Boltzmann equation in the hybrid HSE06 run on tetragonal KNaEuNbO5 (P4/nmm) finished: κ_C/(κ_P + κ_C) at room temperature (phonon BTE, HSE06) = 13.90 %, phonon ⟨Γ/ω⟩ at room temperature (HSE06, BTE) = 4.60 %
Boltzmann equation in the hybrid HSE06 run on Cu3InO6 (Cmmm) finished: κ_C/(κ_P + κ_C) at room temperature (phonon BTE, HSE06) = 3.11 %, phonon ⟨Γ/ω⟩ at room temperature (HSE06, BTE) = 1.96 %
Boltzmann equation in the hybrid HSE06 run on monoclinic ordered Ga0.25Al0.75N (Pm) finished: κ_C/(κ_P + κ_C) at room temperature (phonon BTE, HSE06) = 0.06 %, κ_ph anisotropy ratio (max/min, 300 K, HSE06-BTE) = 1.44, lowest principal lattice thermal conductivity (LTC) at room temperature from an HSE06 phonon BTE calculation = 121.83 W/mK, phonon ⟨Γ/ω⟩ at room temperature (HSE06, BTE) = 0.25 %, Tr(κ_ph)/3 at room temperature at the HSE06 level = 142.71 W/mK
Boltzmann equation in the hybrid HSE06 run on cubic Lu2MgTe4 (Fd-3m) finished: κ_C/(κ_P + κ_C) at room temperature (phonon BTE, HSE06) = 3.60 %, κ_ph anisotropy ratio (max/min, 300 K, HSE06-BTE) = 1.00, HSE06 lattice thermal conductivity along the least conductive direction at room temperature = 3.55 W/mK, phonon ⟨Γ/ω⟩ at room temperature (HSE06, BTE) = 1.44 %, orientationally averaged κ_ph at room temperature from the BTE with HSE06 force constants = 3.55 W/mK
Boltzmann equation in the hybrid HSE06 run on cubic La3Au3Bi4 (I-43d) finished: κ_C/(κ_P + κ_C) at room temperature (phonon BTE, HSE06) = 8.70 %, κ_ph anisotropy ratio (max/min, 300 K, HSE06-BTE) = 1.00, lowest principal lattice thermal conductivity (LTC) at room temperature from an HSE06 phonon BTE calculation = 1.57 W/mK, phonon ⟨Γ/ω⟩ at room temperature (HSE06, BTE) = 1.32 %, Tr(κ_ph)/3 at room temperature at the HSE06 level = 1.57 W/mK
Boltzmann equation in the hybrid HSE06 run on K2NiF4-type Ca2SiO4 (I4/mmm) finished: κ_C/(κ_P + κ_C) at room temperature (phonon BTE, HSE06) = 3.07 %, κ_ph anisotropy ratio (max/min, 300 K, HSE06-BTE) = 1.37, HSE06 lattice thermal conductivity along the least conductive direction at room temperature = 12.3 W/mK, phonon ⟨Γ/ω⟩ at room temperature (HSE06, BTE) = 1.68 %, orientationally averaged κ_ph at room temperature from the BTE with HSE06 force constants = 15.33 W/mK
Boltzmann equation in the hybrid HSE06 run on triclinic calcium pyrovanadate (P-1) finished: κ_C/(κ_P + κ_C) at room temperature (phonon BTE, HSE06) = 20.82 %, κ_ph anisotropy ratio (max/min, 300 K, HSE06-BTE) = 1.59, lowest principal lattice thermal conductivity (LTC) at room temperature from an HSE06 phonon BTE calculation = 2.15 W/mK, phonon ⟨Γ/ω⟩ at room temperature (HSE06, BTE) = 3.26 %, Tr(κ_ph)/3 at room temperature at the HSE06 level = 2.64 W/mK
Boltzmann equation in the hybrid HSE06 run on CoPt3O6 (Cmmm) finished: κ_C/(κ_P + κ_C) at room temperature (phonon BTE, HSE06) = 0.60 %, phonon ⟨Γ/ω⟩ at room temperature (HSE06, BTE) = 1.04 %